| formula | space group | case | experiment | method | result |
|---|---|---|---|---|---|
| SnSiS<sub>3</sub> | P2<sub>1</sub>/c | - | - | DFT (PBE) | crystal density 3.06 g cm⁻³; cohesive energy E<sub>c</sub> 3.93 eV atom⁻¹ |
| Mg2Pt | Fddd | - | - | DFT (PBE) | crystal density 7.04 g cm⁻³; formation energy ΔE<sub>cp</sub> relative to the most competing phases 8 meV atom⁻¹; cohesive energy E<sub>c</sub> 3.54 eV atom⁻¹; Fermi-level density of states 0.35 per eV per atom |
| SbAsO3 | I41md | - | - | DFT (PBE) | crystal density 4.15 g cm⁻³; formation energy ΔE<sub>cp</sub> relative to the most competing phases 19 meV atom⁻¹; cohesive energy E<sub>c</sub> 4.24 eV atom⁻¹ |
| Li3(BH4)I2 | Cmc21 | - | - | DFT (PBE) | crystal density 2.62 g cm⁻³; formation energy ΔE<sub>cp</sub> relative to the most competing phases 9 meV atom⁻¹; cohesive energy E<sub>c</sub> 2.97 eV atom⁻¹ |
| SbAs2Se3Cl3 | P31m | - | - | r²SCAN+rVV10 | crystal density 3.74 g cm⁻³; formation energy ΔE<sub>cp</sub> relative to the most competing phases 49 meV atom⁻¹; cohesive energy E<sub>c</sub> 2.84 eV atom⁻¹ |
| Ni<sub>2</sub>Ce<sub>3</sub>Ge<sub>2</sub>N<sub>3</sub> | I4/mmm | - | - | r2SCAN meta-GGA | crystal density 7.70 g cm⁻³; formation energy ΔE<sub>cp</sub> relative to the most competing phases 13 meV atom⁻¹; cohesive energy E<sub>c</sub> 5.45 eV atom⁻¹; Fermi-level density of states 0.76 per eV per atom |
| Zn<sub>5</sub>Pt<sub>6</sub>Na | I4/mmm | - | - | r2SCAN meta-GGA | crystal density 14.49 g cm⁻³; formation energy ΔE<sub>cp</sub> relative to the most competing phases 68 meV atom⁻¹; cohesive energy E<sub>c</sub> 4.07 eV atom⁻¹; Fermi-level density of states 0.25 per eV per atom |
| Nd<sub>2</sub>O<sub>6</sub>S | C2/c | - | density 6.1 g/cm³ (directly measured, not X-ray density) | r²SCAN+rVV10 | crystal density 5.97 g cm⁻³; formation energy ΔE<sub>cp</sub> relative to the most competing phases -128 meV atom⁻¹ |
| ThGe<sub>2</sub> | Cmmm | - | ThGe2 (ZrSi2 type, Cmcm): density 8.66 g/cm³ (X-ray) | r2SCAN meta-GGA | crystal density 8.88 g cm⁻³; formation energy ΔE<sub>cp</sub> relative to the most competing phases -50 meV atom⁻¹; cohesive energy E<sub>c</sub> 5.24 eV atom⁻¹; Fermi-level density of states 0.32 per eV per atom |
| AlNi<sub>2</sub>RbO<sub>6</sub> | P-31m | no spin | - | r²SCAN+rVV10 | crystal density 4.03 g cm⁻³; cohesive energy E<sub>c</sub> 4.93 eV atom⁻¹ |
| Ir<sub>2</sub>Sc<sub>2</sub>Lu<sub>5</sub>S<sub>2</sub> | Imm2 | - | - | DFT (PBE) | crystal density 9.91 g cm⁻³; cohesive energy E<sub>c</sub> 5.65 eV atom⁻¹; Fermi-level density of states 0.54 per eV per atom |
| TiF2 | Fm-3m | - | TiF2 (phase not stated): density 3.79 g/cm³ (powder, 298 K) | r2SCAN meta-GGA | crystal density 4.21 g cm⁻³; formation energy ΔE<sub>cp</sub> relative to the most competing phases 51 meV atom⁻¹; cohesive energy E<sub>c</sub> 5.36 eV atom⁻¹ |